At the vdW-DF-cx level, Al5N2As2Sb (R3m) shows a calculated bandgap energy of 0.0 eV.